| compound | space group | case | method | remark | result |
|---|---|---|---|---|---|
| CuNiRuNb | Pmmm | - | HSE06 | - | near-Fermi-level density of states (DOS, window half-width ≈ 0.2 eV) 0.170 states/eV per atom; mean magnitude of the group velocity on the Fermi surface 5.011 10⁵ m/s; Hill-averaged shear modulus G<sub>H</sub> 103.7 GPa; polycrystalline Young's modulus (Hill) 270.1 GPa; polycrystalline Poisson's ratio ν (Hill average) 0.303; v<sub>L</sub> (polycrystal) 6.054 km s⁻¹ |
| ZnGa<sub>2</sub>In | Pmmm | - | HSE06 | doubtful: it includes the strain energy of another functional's geometry | formation energy per atom 0.08 eV per atom |
| Sc<sub>3</sub>S<sub>4</sub> | I4/mmm | under biaxial strain of -0.8% in the (100) plane | HSE06 | - | near-Fermi-level density of states (DOS, window half-width ≈ 0.2 eV) 0.214 states/eV per atom; E<sub>strained</sub> − E<sub>unstrained</sub> 1.815 meV per atom; mean in-plane normal stress in the tension-positive convention -1.916 GPa |
| Tl2Ag2SeTe | P-6m2 | - | HSE06 | - | electron band mass 0.06 m_e |